Computed values

When ordered In0.5Al1.5O3 (R3, no. 146) is calculated with DFT (PBEsol), the elastic stiffness constant C44 is 104.2 GPa, the Poisson's ratio (Hill) is 0.270, the polycrystalline longitudinal elastic wave velocity v_l is 8.483 km/s, the polycrystalline transverse sound velocity is 4.762 km/s and the Debye temperature from elastic constants is 745.7 K.

We ran PW91 on the point defect V_Ge[0] (site 2 of 15) in ordered Ge0.9375Si0.0625 (P3m1, no. 156) (calculated in a cell of 48 atoms) (remark: doubtful) and found that its total magnetic moment per cell is 0.478 μB and its largest atomic spin magnetic moment is 0.082 μB.

When Ga2ScAlO6 (P1) is calculated with MACE-MPA-0 (machine-learned potential), the K_0 is 142 GPa.

When the C16 Zr2Ni(101) surface (film thickness 6.1 Å) is calculated with DFT (PBE), the E_vac − E_F is 3.56 eV.

We ran DFT (PBE) on Na2LiRh3O6 (C2/m, no. 12) (remark: doubtful) and found that its electron effective mass m* is 2.19 mₑ.

We ran DFT-LDA on the point defect V_Sn[0] in TaSnSe4 (P-3m1, no. 164) (relative to the pure elements, supercell of 24 atoms) (remark: doubtful: it includes the strain energy of another functional's geometry) and found that its formation energy is 3.84 eV.

When GaAlAsP (I212121, no. 24) is calculated with DFT (PBE), the V/N is 22.2 Å³ per atom.

When CoPt2Ni (Cmmm, no. 65) is calculated with MACE-MPA-0 (machine-learned potential), the K_0 is 228 GPa.

When a freestanding sheet of Cr3PtSe8 is calculated with DFT (r2SCAN), the E_vac − E_F is 5.99 eV.

When Li3TlTeSe2 (P4/mmm, no. 123) is calculated with PET-MAD-S 1.6 (machine-learned potential), the formation energy per atom is -0.74 eV atom⁻¹.

When Cs3CdPb2F9 (P-3m1) is calculated with DFT (r2SCAN) (remark: doubtful), the electron effective mass m* is 0.72 mₑ.

When Ba2BiPbO6 (C2/m, no. 12) is calculated with DFT (r2SCAN), the formation energy per atom is -1.96 eV atom⁻¹.

As measured, PbS (Fm-3m) has an ionisation energy of 5 eV (photoemission threshold). We ran DFT (PBE) on the (001) surface of galena (PbS) (Fm-3m) (8.8 Å film) and found that its ionisation energy is 4.49 eV.

We ran PBE+D3(BJ) on Sn substituting for Al (site 2 of 3) in GaAl3O6 (R3) (16.7% Sn) (remark: doubtful) and found that its total magnetic moment per cell is 0.440 μB and its largest atomic spin magnetic moment is 0.324 μB.

We ran PET-OMAD-S (machine-learned potential) on VWSi4 (C2/m) and found that its V/N is 13.0 Å³ per atom.

When the point defect Sn_Ga (site 1 of 5) in Ga5AlP6 (P3m1, no. 156) (20% Sn-doped) is calculated with B3LYP, the calculated HOMO-LUMO energy gap ΔE_HL is 0.000 eV.